Computed values

zircon-type ZrSiO<sub>4</sub>, +1.5% [001] uniaxial strain by DFT-PBEsol -> average Poisson strain -0.471 %
Al<sub>4</sub>GaP<sub>7</sub>N<sub>12</sub> (space group No. 156) by DFT-r2SCAN -> cell volume per atom 11 A^3/atom
LaAgO2 (space group R-3m) by DFT-PBEsol -> cell volume per atom 19 A^3/atom
TaNbS<sub>3</sub>Se (space group No. 156), under biaxial strain of +1.6% in the (0001) plane by PBE+D3(BJ) -> a-axis length 3.385 angstrom, lattice parameter c 12.02 angstrom, ρ 6.252 g cm⁻³, mean NN distance 2.499 angstrom, smallest first-neighbour distance of tantalum 2.467 angstrom, largest Ta–ligand distance in the first coordination shell 2.608 angstrom